Calculated properties

Within PBEsol (partly with r²SCAN force constants) + T-matrix and Boltzmann transport, K on Si's site in diamond cubic Si in Fd-3m (neutral, 1 unpaired electron, K relaxed off the site, 1e20 defects/cm³) (remark: the same calculation in r2SCAN missed its lab check; leaves out scattering by the defect's spin or reorientation; from a small supercell, whose images affect the defect strongly; rough, as an atom is too loosely held to be harmonic; rough, as it relaxed to another structure than r2SCAN's; that move may be an artifact of one k-point; sensitive to a small gap between the defect's levels) is found to have an average phonon-defect scattering rate at 1 THz due to force-constant changes only of 1.7 ns⁻¹, an average phonon-defect scattering rate at 1.5 THz due to force-constant changes only of 36 ns⁻¹, an average phonon-defect scattering rate at 2 THz due to force-constant changes only of 270 ns⁻¹, an average phonon-defect scattering rate at 3 THz due to force-constant changes only of 170 ns⁻¹, an average phonon-defect scattering rate at 4 THz due to force-constant changes only of 180 ns⁻¹ and an average phonon-defect scattering rate at 6 THz due to force-constant changes only of 170 ns⁻¹.